Computed values

We ran r2SCAN meta-GGA on Rh2NiTe6 (P-31m) and found that its magnetic moment is 0.0 μB per atom.
When the Ag/Si(110) interface with an interlayer of 3 atomic layers of ZnS is calculated with LDA, the electron barrier is 1.01 eV and the work of separation is 1.54 J/m².